DFT results

formula, symmetry, system, functional, volume [Å3/atom]
Sc2Ge2Te5, No. 164, -, rev-vdW-DF2, 28.5
ZnCaNI, No. 160, -, PET-MAD-S 1.6+D3(BJ) (machine-learned potential), 19.1
Zr2FeNi3, R-3m, -, DFT-PBEsol, 13.5
Ti2Zr3N5, No. 12, biaxially strained by -4.5% in the (100) plane, DFT-PBE, 10.5